r2SCAN+rVV10 predicts that a Si dangling bond (backed by three Si, a centre of the Pb family) near the interface of SiO2/Si0.75Ge0.25(110) strained to Si (0.7 Å into the Si0.75Ge0.25 from interface 2, total charge 0, reaction: Si• + H2O → Si-OH + H) (remark: one path at one site in one model; the bonds that change differ from those named; the released atom ends up bonded, not free; not checked against measurements) has an apparent reaction barrier measured from the isolated neutral dangling bond and gaseous H2O of 0.82 eV.

r²SCAN gives threefold-coordinated Ge atom bonded to two Ge and one O, close to the HfO2/Ge(001) interface (0.4 Å into the Ge from interface 2, the lower (001) face of Ge against HfO2, total charge 0, reaction: Ge• + H2O → Ge-OH + H) (remark: one path at one site in one model; the released atom ends up bonded, not free; may include a change elsewhere in the stack; more than one step, with one saddle converged; not checked against measurements) an apparent reaction barrier measured from the isolated neutral dangling bond and gaseous H2O of 0.72 eV.